## amorphous InGaZnO4 of low density (5.24 g/cm³), Ga atom (bonded to 4 O; 3.16 Å from the defect) at interstitial H (charge -1; as a hydroxyl; nearest metals Ga at 2.4 Å, Zn at 2.8 Å, In at 2.9 Å, Ga at 3.0 Å and Ga at 3.2 Å)
r2SCAN results
remark: not checked against measurements; a learned potential made the glass; it may ionize in a larger cell; metals trap two of the electrons, and in HSE06 such forms are almost never as stable as charge +1; includes a lasting rearrangement of the glass; without the cell's charged background, about 0.2 eV higher per unit of positive charge; with the core hole its sign may differ
Ga 1s XPS binding energy shift (initial-state approximation) referenced to the mean of all Ga sites in the defect-free film: -0.15 eV
initial-state chemical shift of the Ga 1s XPS binding energy from the same atom's defect-free value: 0.09 eV